Computed values

W(CO)₆ on mono-Cl-terminated Ge(100)-(2×1), both dimer atoms carrying one Cl each, undissociated, 0.78 molecules/nm² by ωB97M-V//r²SCAN+rVV10 (remark: not checked against measurements) => adsorbate binding energy E_b (more negative = stronger binding) -0.60 eV
SiH adspecies on the Si termination of Mo₅Si₃(110) by rev-vdW-DF2 (remark: this method missed its lab check) => reaction energy of formation from gaseous SiH₄ and gaseous H₂ -0.55 eV